DFT results

| Crystal | Theory | Remark | Result |
|---|---|---|---|
| amorphous aluminum lanthanum zirconium oxide (La/(Al+La+Zr) = 0.25, Zr/(Al+La+Zr) = 0.14) | r²SCAN+rVV10 | a learned potential made the glass; this method failed its lab check; its conductivities tend to be low | Allen-Feldman thermal conductivity (100 K) 0.409 W/(m K); Allen-Feldman thermal conductivity (150 K) 0.600 W/(m K); Allen-Feldman thermal conductivity (200 K) 0.744 W/(m K); Allen-Feldman thermal conductivity (250 K) 0.849 W/(m K); Allen-Feldman thermal conductivity (400 K) 1.02 W/(m K); Allen-Feldman thermal conductivity (500 K) 1.08 W/(m K) |
| amorphous indium silicon tin zinc oxide (Si/(In+Si+Sn+Zn) = 0.15, Sn/(In+Si+Sn+Zn) = 0.1, Zn/(In+Si+Sn+Zn) = 0.08) | r²SCAN+rVV10 | a learned potential made the glass; this method failed its lab check; its conductivities tend to be low | Allen-Feldman thermal conductivity (600 K) 0.802 W/(m K) |
| amorphous silicon calcium phosphorus oxide (Ca/(Si+Ca+P) = 0.31, P/(Si+Ca+P) = 0.18) | r²SCAN+rVV10 | a learned potential made the glass; this method failed its lab check; its conductivities tend to be low | Allen-Feldman thermal conductivity (600 K) 0.854 W/(m K) |
| a-Se-Ge-Sb (19 at.% Ge and 17 at.% Sb, balance Se) | r²SCAN+rVV10 | a learned potential made the glass; this method failed its lab check; its conductivities tend to be low | Allen-Feldman thermal conductivity (100 K) 0.125 W/(m K); Allen-Feldman thermal conductivity (150 K) 0.133 W/(m K); Allen-Feldman thermal conductivity (200 K) 0.136 W/(m K); Allen-Feldman thermal conductivity (250 K) 0.138 W/(m K); Allen-Feldman thermal conductivity (400 K) 0.140 W/(m K); Allen-Feldman thermal conductivity (500 K) 0.140 W/(m K) |
| a-HfZrON (29.6 at.% Hf, 4.4 at.% Zr, 62 at.% O and 4 at.% N) | r²SCAN+rVV10 | a learned potential made the glass; this method failed its lab check; its conductivities tend to be low | Allen-Feldman thermal conductivity (600 K) 0.989 W/(m K) |
| a-Te-Ga-Se-Ge (30 at.% Ga, 16 at.% Se and 10 at.% Ge, balance Te) | r²SCAN+rVV10 | a learned potential made the glass; this method failed its lab check; its conductivities tend to be low | Allen-Feldman thermal conductivity (600 K) 0.165 W/(m K) |
| amorphous Ti38Ba31Nb31 oxide | r²SCAN+rVV10 | a learned potential made the glass; this method failed its lab check; its conductivities tend to be low | Allen-Feldman thermal conductivity (100 K) 0.327 W/(m K); Allen-Feldman thermal conductivity (150 K) 0.431 W/(m K); Allen-Feldman thermal conductivity (200 K) 0.506 W/(m K); Allen-Feldman thermal conductivity (250 K) 0.561 W/(m K); Allen-Feldman thermal conductivity (400 K) 0.655 W/(m K); Allen-Feldman thermal conductivity (500 K) 0.685 W/(m K) |
| a-SiBaON (34.4 at.% Si, 6.1 at.% Ba, 28.6 at.% O and 30.9 at.% N) | r²SCAN+rVV10 | a learned potential made the glass; this method failed its lab check; its conductivities tend to be low | Allen-Feldman thermal conductivity (600 K) 1.02 W/(m K) |
| amorphous hafnium aluminum silicon oxide (Al/(Hf+Al+Si) = 0.34, Si/(Hf+Al+Si) = 0.15) | r²SCAN+rVV10 | a learned potential made the glass; this method failed its lab check; its conductivities tend to be low | Allen-Feldman thermal conductivity (600 K) 0.986 W/(m K) |
| amorphous aluminum germanium strontium oxide (Ge/(Al+Ge+Sr) = 0.36, Sr/(Al+Ge+Sr) = 0.11) | r²SCAN+rVV10 | a learned potential made the glass; this method failed its lab check; its conductivities tend to be low | Allen-Feldman thermal conductivity (600 K) 1.02 W/(m K) |
| a-Se-Ge-In (40 at.% Ge and 14 at.% In, balance Se) | r²SCAN+rVV10 | a learned potential made the glass; this method failed its lab check; its conductivities tend to be low | Allen-Feldman thermal conductivity (100 K) 0.194 W/(m K); Allen-Feldman thermal conductivity (150 K) 0.208 W/(m K); Allen-Feldman thermal conductivity (200 K) 0.214 W/(m K); Allen-Feldman thermal conductivity (250 K) 0.217 W/(m K); Allen-Feldman thermal conductivity (400 K) 0.221 W/(m K); Allen-Feldman thermal conductivity (500 K) 0.222 W/(m K) |
| a-Pb₂₀.₅O₅₇.₅Bi₁₃.₈Si₈.₁ | r²SCAN+rVV10 | a learned potential made the glass; the cells have voids; this method failed its lab check; its conductivities tend to be low | Allen-Feldman thermal conductivity (100 K) 0.205 W/(m K); Allen-Feldman thermal conductivity (150 K) 0.256 W/(m K); Allen-Feldman thermal conductivity (200 K) 0.291 W/(m K); Allen-Feldman thermal conductivity (250 K) 0.315 W/(m K); Allen-Feldman thermal conductivity (400 K) 0.353 W/(m K); Allen-Feldman thermal conductivity (500 K) 0.364 W/(m K) |